Calculated properties

Al4NP2As [Pmm2, #25]; PBEsol (remark: without LO-TO splitting); highest-frequency Γ mode without LO–TO splitting: 514 cm-1
Sc4PtNi2Al [R-3m, #166]; HSE12s; average volume per atom: 17.4 A^3/atom